{"compound": "a-SiO₂ slab with 4.1 surface OH per nm²", "system": "H2O adsorbed on a full inhibitor layer of (dimethylamino)trimethylsilane (bound by SiMe3(NMe2) + H* → SiC3H9* + C2H7N; 2.8 per nm²), 1.45 nm² supercell", "method": "ωB97M-V//r2SCAN+rVV10", "remark": "r2SCAN+rVV10 missed its lab check on layers' densities and losses; one patch of a glass that a learned potential made; the slab has a lower form", "molecular adsorption energy (negative if bound) [eV]": -0.54}